DFT results

Calculations on an O atom (of a hydroxyl; neighbours Zn at 1.95 Å (which has 4 O), In at 2.11 Å (6 O), In at 2.41 Å (6 O); H at 0.979 Å; 0.98 Å from the defect) at interstitial H (charge +1; as a hydroxyl; nearest metals Zn at 2.3 Å, Zn at 2.5 Å, In at 2.5 Å, In at 2.6 Å and In at 2.8 Å) in InGaZnO$_{4}$ in the amorphous state with DFT (r2SCAN) (remark: not checked against measurements; a learned potential made the glass; without the cell's charged background, about 0.2 eV higher per unit of positive charge; with the core hole its sign may differ) yield an initial-state oxygen 1s core-electron binding energy minus its mean value in the film without defects of 0.40 eV and an initial-state chemical shift of the O 1s XPS binding energy from the same atom's defect-free value of 0.79 eV.